First-principles data

When Sc2RuFeO6 (R3) is calculated with PET-OMat-S (machine-learned potential), the shear modulus (Hill average) is 56.89 GPa, the Young's modulus (Hill average) is 154.2 GPa, the elastic constant C11 is 270.6 GPa, the elastic constant C12 is 148.6 GPa, the elastic constant C13 is 138.7 GPa and the elastic constant C33 is 219.4 GPa.